Calculated properties

1. cubic ordered Ga0.875Al0.125As (space group F-43m, No. 216), H(As) center, site 16e of an ordered alloy, 4 Ga neighbours, ⟨d⟩ = 2.46 Å: DFT-HSE06 highest stable charge q 2 e, minimum stable charge q_min -2 e
2. tetragonal ordered In0.5Al0.5P (space group P-4m2, No. 115), As(i) center: r²SCAN with HSE06 band edges (remark: a lower state may be missing; a charge may not be stable; a further charge may be stable) highest stable charge q 3 e
3. InAl3P4 (space group P-43m), interstitial F, an ordered alloy: r²SCAN with HSE06 band edges (remark: a lower state may be missing) highest stable charge q 1 e, minimum stable charge q_min -1 e
4. antimonselite (Sb2Se3), Sr(Sb) center, 4c site, 6-fold coordinated by selenium, average site–Se distance 2.95 Å: r²SCAN+rVV10 with HSE06 band edges (remark: this method missed its lab check) highest stable charge q 1 e, minimum stable charge q_min -1 e